DFT results

We ran spin-polarized r2SCAN+rVV10 on geometries relaxed without spin on a shorted capacitor of wurtzite Al0.67Sc0.33N (0001) between Pt(111) electrodes (8 cation planes thick, ordered alloy with zigzag chains of the rarer cation, fcc Pt strained to fit the film, single domain, with 1/3 F added for each outermost cation at its top interface, polarized toward the top interface) (remark: not checked against measurements; includes any change in the interface's reconstruction) and found that its energy change from the stoichiometric interface (relative to F2 at 0 K, uncorrected) is -2.74 eV per F added.